With PBEsol, we obtain for CuAl2-type FeSn<sub>2</sub> (-1.6% (001) biaxial strain) a strain energy per atom of 6.871 meV per atom and an average in-plane normal stress (+ tensile, − compressive) of -3.846 GPa.